Simulation summary

## the reaction Ru(dmbd)(CO)* → Ru(CO)* + dmbd* on Ru(10-15), dmbd: 2,3-dimethylbutadiene
r2SCAN+rVV10//rev-vdW-DF2 results
remark: the same calculation in rev-vdW-DF2 missed its lab check; the saddle has no imaginary mode on a rigid slab; the barrier may be too low, as DFT didn't follow the whole path
E$_{TS}$ − E$_{IS}$, with the adsorbed reactant as initial state: 0.44 eV